Simulation summary

* monoclinic HfO2 in P21/c, interstitial Ru, net spin 2 μB at charge +2 and 1 μB at charge +1: HISS (remark: the spin is unsure) configuration-coordinate difference ΔQ between the q = +2 and q = +1 equilibrium geometries 1.79 amu^½ Å, largest atom displacement on changing charge state, +2/+1 0.08 angstrom
* alpha-aluminium oxide, interstitial Co atom, total spin moment of 0 μB in the -1 charge state and 1 μB in the -2 charge state: DD-r2SCAN configuration-coordinate difference ΔQ between the q = -1 and q = -2 equilibrium geometries 8.17 amu^½ Å, largest atom displacement on changing charge state, -1/-2 0.83 angstrom
* an O vacancy near the interface of amorphous HfO2 on amorphous InGa3Zn2O8, 0.7 Å into the amorphous InGa3Zn2O8 from interface 1, at a site bonded to 1 Ga + 1 Hf + 1 Zn: HSE06 (remark: one site in one model; one charge is only metastable; the glass itself may hold the carrier; a nearby site is lower; a lower state of another sort isn't counted; not converged with the cell's size; a lower structure may be missing; this method missed its lab check; includes rebonding) configuration-coordinate difference ΔQ between the +2 and 0 charge states 23.8 amu^½ Å
* diamond cubic Si in Fd-3m, interstitial Hf, net spin 3 μB at charge +1 and 2 μB at charge 0: HISS (remark: the spin is unsure) configuration-coordinate difference ΔQ between the q = +1 and q = 0 equilibrium geometries 0.79 amu^½ Å, largest atom displacement on changing charge state, +1/0 0.04 angstrom
* α-quartz SiO2 in P3221, Cu on Si's site, net spin 2 μB at charge -1 and 1 μB at charge -2: HISS configuration-coordinate difference ΔQ between the q = -1 and q = -2 equilibrium geometries 2.50 amu^½ Å, largest atom displacement on changing charge state, -1/-2 0.25 angstrom
* cubic C (carbon) in Fd-3m, Ge substitutional neighboring a lattice vacancy, total spin moment of 1 μB in the -1 charge state and 0 μB in the -2 charge state: HISS configuration-coordinate difference ΔQ between the q = -1 and q = -2 equilibrium geometries 0.39 amu^½ Å, largest atom displacement on changing charge state, -1/-2 0.04 angstrom
* β-trisilicon tetranitride, Si-site Y, total spin moment of 2 μB in the +1 charge state and 1 μB in the 0 charge state: HISS (remark: it has rearranged away from the named sites) configuration-coordinate difference ΔQ between the q = +1 and q = 0 equilibrium geometries 1.46 amu^½ Å, largest atom displacement on changing charge state, +1/0 0.15 angstrom
* beta-Ga2O3 in C2/m, As on O's site, on the O site with 3 Ga neighbours at a mean 1.91 Å, net spin 0 μB at charge +1 and 1 μB at charge 0, in a metastable form at charge +1: DD-r2SCAN (remark: one charge is never the lowest (negative U)) configuration-coordinate difference ΔQ between the q = +1 and q = 0 equilibrium geometries 5.31 amu^½ Å, largest atom displacement on changing charge state, +1/0 0.76 angstrom
* interstitial O near the interfaces of HfO2 over SiO2 on Si(001), 0.6 Å into the Si from interface 1, the upper (001) face of Si against SiO2, bonded to 2 Si at charge 0, bonded to 2 Si at charge -2: HSE06 (remark: one site in one model; a metastable level; this method missed its lab check; includes rebonding) configuration-coordinate difference ΔQ between the -1 and -2 charge states 13.4 amu^½ Å
* an O vacancy near the interface of amorphous HfO2 on amorphous In3GaZn2O8, 2.5 Å into the amorphous In3GaZn2O8 from interface 1, at a site bonded to 3 In + 1 Zn: HSE06 (remark: one site in one model; one charge is only metastable; the glass itself may hold the carrier; a lower structure may be missing; this method missed its lab check; includes rebonding) configuration-coordinate difference ΔQ between the +2 and 0 charge states 12.4 amu^½ Å
* ZB gallium(III) arsenide, Ga-site Hf, total spin moment of 0 μB in the +1 charge state and 1 μB in the 0 charge state: DD-r2SCAN configuration-coordinate difference ΔQ between the q = +1 and q = 0 equilibrium geometries 1.23 amu^½ Å, largest atom displacement on changing charge state, +1/0 0.03 angstrom
* 4H-carborundum, interstitial W atom, total spin moment of 0 μB in the +2 charge state and 1 μB in the +1 charge state: HSE06 configuration-coordinate difference ΔQ between the q = +2 and q = +1 equilibrium geometries 2.58 amu^½ Å, largest atom displacement on changing charge state, +2/+1 0.31 angstrom
* InGaZnO4 in P2/m, interstitial F next to interstitial H, with its cations ordered, net spin 1 μB at charge +1 and 0 μB at charge 0: r²SCAN (remark: the same atoms are lower as another defect; one charge would lose its carrier to a band) configuration-coordinate difference ΔQ between the q = +1 and q = 0 equilibrium geometries 3.30 amu^½ Å, largest atom displacement on changing charge state, +1/0 0.23 angstrom
* monoclinic zirconium oxide in P21/c, Zr-site Li, total spin moment of 1 μB in the 0 charge state and 0 μB in the -1 charge state: DD-r2SCAN configuration-coordinate difference ΔQ between the q = 0 and q = -1 equilibrium geometries 3.00 amu^½ Å, largest atom displacement on changing charge state, 0/-1 0.32 angstrom
* an O vacancy near the interface of SiO2 on Si3N4, 0.4 Å into the amorphous SiO2 from interface 1, at a site bonded to 2 Si: HSE06 (remark: one site in one model; one charge is only metastable; not converged with the cell's size; this method missed its lab check; includes rebonding) configuration-coordinate difference ΔQ between the +2 and 0 charge states 12.5 amu^½ Å
* interstitial H near the Al2O3/GaN(0001) interface, a-Al2O3 on Ga-face GaN(0001), interface 1, 3.7 Å into the a-Al2O3, 1 O neighbours for q = +1, 1 Al for q = -1: HSE06 (remark: one site in one model; one charge is only metastable; its depth differs with its charge; this method missed its lab check; includes rebonding) configuration-coordinate difference ΔQ between the +1 and 0 charge states 5.7 amu^½ Å